Computed values

transition-state theory on ωB97M-V//r²SCAN+rVV10 run on amorphous SiO2 with 4.1 OH per nm², reaction O-[C6H15Si]* + Hf(NMe2)4 → O-Hf(NMe2)3* + [C6H15Si]NMe2 (Hf(NMe2)4 = tetrakis(dimethylamido)hafnium) at a full inhibitor layer of butyl(dimethylamino)dimethylsilane (bound by SiMe2(nBu)(NMe2) + H* → SiC6H15* + C2H7N; 2.1 per nm²), 1.45 nm² cell, gas at 10 Pa (remark: not checked against measurements; from a constrained structure, not a true saddle; one patch of a glass that a learned potential made; the separated products may be too high; the slab has a lower form; the true top may be higher; with estimated vibrations) finished: lg(r_net / s⁻¹) per site, competing pathways excluded, T = 150 °C = -15.1, lg(r_net / s⁻¹) per site, competing pathways excluded, T = 250 °C = -13.2, lg(r_net / s⁻¹) per site, competing pathways excluded, T = 350 °C = -11.9